{"compound": "F12 Na2 Os1 Ru1", "space_group": "C2, #5", "method": "GGA-PBEsol", "remark": "doubtful: the run may have ended in a false, metastable or unconverged electronic or spin state", "net magnetic moment [μB per atom]": 0.00}
{"compound": "ordered Mg0.5Cd0.5MoO4", "space_group": "P2, #3", "method": "r2SCAN+rVV10", "remark": "doubtful", "hole mass (harmonic mean over directions) [m_e]": 3.209}
{"compound": "Nb1 Pt1", "space_group": "P4/nmm, #129", "method": "SevenNet-l3i5 (machine-learned potential)", "elastic constant C44 [GPa]": 31.29, "Poisson's ratio (Hill average)": 0.443}
{"compound": "Bi1 Cr1 S2", "space_group": "C2/m, #12", "method": "r²SCAN", "net magnetic moment [μB per atom]": 0.00}
{"compound": "BaAl2Sn2O8", "space_group": "P-3", "method": "LAK", "mean electron effective mass [electron masses]": 0.45}
{"compound": "Al5 Co2 Cu2 Pt1", "space_group": "C2/m, #12", "method": "TM", "density of states within about 0.2 eV of the Fermi level [states/eV per atom]": 0.383}
{"compound": "α-SrSiO3", "space_group": "C2/c", "system": "+2.4% uniaxial strain along [010]", "method": "GGA-PBEsol", "remark": "doubtful", "hole mass (harmonic mean over directions) [m_e]": 4.398}
{"compound": "CoAg4Cu3", "space_group": "P3m1", "system": "+1.5% biaxial strain in the (10-10) plane", "method": "DFT-LDA", "calculated band gap [eV]": 0.00}